monoclinic ZrO2 (P21/c), Ir on Zr's site, charge +1, spin 1, about C1 symmetry, nucleus: O with 1 Ir at 1.85 Å and 2 Zr at 2.18 to 2.27 Å, 1.85 Å from the atom with the most spin; HSE06 (remark: the ground state is unsure); p-orbital spin population in the atom's PAW sphere: 0.239 electrons
hexagonal boron nitride, Be–Be defect pair (Be_{B}–Be_{B}), at the measured lattice, charge -1, spin 1/2, about C2 symmetry, nucleus: N with 3 B at 1.43 to 1.47 Å, 2.44 Å from the atom with the most spin, mean of 2 alike; DD-PBE0 on HSE06 geometries (remark: the sign means little, as η is near 1); C_Q(¹⁴N): -0.41 MHz
Ni2Al3 (P-3m1), Ag dopant on an Al site, the lowest of the inequivalent sites, rich limits set by the pure elements or spontaneous vacancies, ignoring other compounds; PBEsol on r2SCAN geometries (remark: not checked against measurements); heat of solution of bulk silver at the Ni-rich limit: 0.54 eV; heat of solution of bulk silver at the Al-rich limit: 1.58 eV
rock-salt AlN co-doped with 8.33 at.% Sr and 8.33 at.% Si (cation basis), stress-free, one quasi-random Al40Sr4Si4N48 cell; r2SCAN+rVV10 (remark: the same calculation in HSE06 missed its lab check); calculated bandgap (counting any defect levels): 3.72 eV